{"compound": "intermetallic Mg3Sc4Ru", "space_group": "P4/mmm", "system": "neutral H_i, 32-atom supercell, elemental reference states", "method": "r2SCAN", "defect formation energy [eV]": -0.54}
{"compound": "intermetallic MgZrRhIn", "space_group": "F-43m", "system": "neutral Mg_Zr, 32-atom supercell, elemental reference states", "method": "AM05", "remark": "doubtful: it includes the strain energy of another functional's geometry", "defect formation energy [eV]": 1.49}
{"compound": "SnSi6", "space_group": "C2/m", "system": "neutral Si vacancy (site 5 of 6), 42-atom cell, Si-rich", "method": "PBEsol", "remark": "doubtful", "defect formation energy [eV]": 3.08}
{"compound": "FeNi5B6 (iron nickel boride)", "space_group": "Amm2", "system": "neutral Fe_Ni (site 2 of 3), 36-atom supercell, elemental reference states", "method": "r2SCAN", "defect formation energy [eV]": -0.05}
{"compound": "K2AgCuF6 (potassium silver copper fluoride)", "space_group": "I4/mmm", "system": "neutral Cu_i, 30-atom supercell, elemental reference states", "method": "HSE06", "remark": "doubtful: it includes the strain energy of another functional's geometry", "defect formation energy [eV]": -0.10}
{"compound": "BBaPRu2", "space_group": "I4mm", "system": "neutral v_Ba, 25-atom supercell, elemental reference states", "method": "LDA", "remark": "doubtful: it includes the strain energy of another functional's geometry", "defect formation energy [eV]": 3.69}
{"compound": "intermetallic Hf2AgCu", "space_group": "P4mm", "system": "neutral B_i, 32-atom supercell, elemental reference states", "method": "OFR2", "remark": "doubtful: it includes the strain energy of another functional's geometry", "defect formation energy [eV]": 0.37}
{"compound": "ZnGa2SnN4", "space_group": "Pmm2", "system": "neutral Ga vacancy, 32-atom cell, from the pure elements", "method": "r2SCAN", "defect formation energy [eV]": 6.63}
{"compound": "SrAgSi (strontium silver silicide)", "space_group": "P63/mmc", "system": "neutral C_i, 24-atom supercell, elemental reference states", "method": "rev-vdW-DF2", "remark": "doubtful: it includes the strain energy of another functional's geometry", "defect formation energy [eV]": 2.14}
{"compound": "K2PdNiH6", "space_group": "P-3m1", "system": "neutral Ni interstitial, 30-atom cell, from the pure elements", "method": "LDA", "remark": "doubtful: it includes the strain energy of another functional's geometry", "defect formation energy [eV]": 1.09}
{"compound": "HfTiPt2Se8 (hafnium titanium platinum selenide)", "space_group": "P2/m", "system": "neutral v_Pt (site 1 of 2), 24-atom supercell, elemental reference states", "method": "vdW-DF-cx", "defect formation energy [eV]": 3.17}
{"compound": "HfS2Se2Ta", "space_group": "P3m1", "system": "neutral S_Se (next to 3 Hf), 24-atom supercell, elemental reference states", "method": "optB88-vdW", "remark": "doubtful: it includes the strain energy of another functional's geometry", "defect formation energy [eV]": -0.72}
{"compound": "intermetallic WPt2Cu", "space_group": "P4/mmm", "system": "neutral Cu_Pt, 32-atom supercell, elemental reference states", "method": "PBEsol", "defect formation energy [eV]": 0.88}
{"compound": "Ga2AlAs3", "space_group": "P3m1", "system": "neutral Ga vacancy (site 1 of 4), 36-atom cell, from the pure elements", "method": "PBEsol", "remark": "doubtful", "defect formation energy [eV]": 3.23}
{"compound": "Ca2TiPt3Si4 (calcium titanium platinum silicide)", "space_group": "P-4m2", "system": "neutral v_Si (site 2 of 3), 40-atom supercell, elemental reference states", "method": "SevenNet-0 (machine-learned potential)", "defect formation energy [eV]": 0.94}
{"compound": "Au5In3", "space_group": "Cmcm", "system": "neutral H interstitial, 32-atom cell, Au-rich", "method": "r2SCAN-L", "remark": "doubtful: it includes the strain energy of another functional's geometry", "defect formation energy [eV]": 0.62}
{"compound": "RuAgO3", "space_group": "Pmmm", "system": "neutral Ag vacancy, 30-atom cell, from the pure elements", "method": "r2SCAN", "defect formation energy [eV]": 0.71}
{"compound": "AtBrGe", "space_group": "P3m1", "system": "neutral v_At, 27-atom supercell, elemental reference states", "method": "LDA", "remark": "doubtful", "defect formation energy [eV]": 2.28}
{"compound": "Re3P4 (rhenium phosphide)", "space_group": "P-1", "system": "neutral v_P (next to 5 Re), 35-atom host supercell, Re-rich regime", "method": "HSE06", "remark": "doubtful: it includes the strain energy of another functional's geometry", "defect formation energy [eV]": 2.54}
{"compound": "S5SeTe2Zn8", "space_group": "P3m1", "system": "neutral v_Zn (site 3 of 8), 48-atom supercell, elemental reference states", "method": "r2SCAN", "remark": "doubtful: it includes the strain energy of another functional's geometry", "defect formation energy [eV]": 3.22}
{"compound": "ScIr2NiB (scandium iridium nickel boride)", "space_group": "P4/mmm", "system": "neutral B_Ni, 30-atom supercell, elemental reference states", "method": "HSE06", "remark": "doubtful: it includes the strain energy of another functional's geometry", "defect formation energy [eV]": 0.79}
{"compound": "HgSnS (mercury tin sulfide)", "space_group": "P-1", "system": "neutral S_i, 36-atom supercell, elemental reference states", "method": "MS0", "remark": "doubtful: it includes the strain energy of another functional's geometry", "defect formation energy [eV]": 0.39}
{"compound": "La9In3N2 (lanthanum indium nitride)", "space_group": "P-3m1", "system": "neutral C_i, 28-atom supercell, elemental reference states", "method": "HSE06", "remark": "doubtful: it includes the strain energy of another functional's geometry", "defect formation energy [eV]": -1.25}
{"compound": "Cr2Ru", "space_group": "Fd-3m", "system": "neutral Cr-on-Ru antisite, 24-atom cell, Cr-rich", "method": "PBEsol", "defect formation energy [eV]": 0.89}
{"compound": "MnWO4 (manganese tungsten oxide)", "space_group": "Cmcm", "system": "neutral v_W, 36-atom supercell, elemental reference states", "method": "r2SCAN", "remark": "not the ground state", "defect formation energy [eV]": 9.75}
{"compound": "Sc6Cu2O", "space_group": "P21/c", "system": "neutral O vacancy, 36-atom cell, from the pure elements", "method": "PBEsol", "defect formation energy [eV]": 6.52}
{"compound": "MgSeTe3Zn3", "space_group": "Pmm2", "system": "neutral v_Te (next to 4 Zn), 32-atom supercell, elemental reference states", "method": "LDA", "remark": "doubtful: it includes the strain energy of another functional's geometry", "defect formation energy [eV]": 3.54}
{"compound": "URuSn", "space_group": "P31m", "system": "neutral Sn-on-Ru antisite (next to 6 Sn and 3 U), 27-atom cell, from the pure elements", "method": "PET-OMat-S (machine-learned potential)", "defect formation energy [eV]": 2.18}
{"compound": "SrZn4Ge3", "space_group": "P4/mmm", "system": "neutral Ge vacancy (5-fold site), 32-atom cell, from the pure elements", "method": "r2SCAN", "defect formation energy [eV]": 1.11}
{"compound": "Mo7Ni", "space_group": "Im-3m", "system": "neutral Ni vacancy, 32-atom cell, Mo-rich", "method": "TM", "remark": "doubtful: it includes the strain energy of another functional's geometry", "defect formation energy [eV]": 3.43}
{"compound": "In5N3P2", "space_group": "R3m", "system": "neutral v_P (site 1 of 2), 30-atom supercell, elemental reference states", "method": "PBEsol", "remark": "doubtful: it relaxed to a cell whose proportions differ from the given one's by over 8%", "defect formation energy [eV]": 0.42}
{"compound": "Ti4NbCN4", "space_group": "R-3m", "system": "neutral Ti vacancy (next to 3 C and 3 N), 40-atom cell, from the pure elements", "method": "MACE-MPA-0 (machine-learned potential)", "defect formation energy [eV]": 4.98}